Calculated properties

Crystal, Space group, System, Functional, Remark, Result
RuRhCoAl₃ intermetallic, Amm2, "(010) slab, 10.3 Å thick film", LDA, -, DOS within ~0.2 eV of EF 0.542 states/eV per atom
MgHgZn2S4, P3m1, "As substituting for S (next to 3 Hg and 1 Zn), 1 in 16", HSE06, -, calculated energy separation between the highest filled and lowest empty states 0.000 eV
PdAs2, Pa-3, -, optB88-vdW, doubtful: it includes the strain energy of another functional's geometry, formation enthalpy -0.3 eV/atom
wadsleyite (Mg₂SiO₄), Imma, "copper dopant on a magnesium site (site 1 of 3), 1 out of 8", PBE+U+D3(BJ), -, net spin magnetization integrated over the cell 1 Bohr magnetons; largest atomic spin magnetic moment 0.718 Bohr magnetons
HfSSe, P3̄m1, "isolated sheet, number of layers: 3", HSE03, doubtful, EA 4.9 eV
ordered Na₀.₅Li₀.₅Ta₀.₅Nb₀.₅O₃, R3, -, LDA, doubtful: it includes the strain energy of another functional's geometry, mixing enthalpy with respect to R3 NaLiNb₂O₆ and R3 NaLiTa₂O₆ 0.512 meV/atom
Ca₂Ir₂S₅O, Amm2, -, PBE, -, mean atomic volume 18 A^3/atom
ordered Hf₀.₅Ti₀.₅C, R3̄m, "silver dopant on a titanium site, 1 out of 7", LDA, -, length of lattice vector a 3.158 angstrom; unit-cell edge length c 15.26 angstrom; avg. dopant–NN distance (6 neighbors) 2.256 angstrom; relative variation of the volume per atom 1.084 %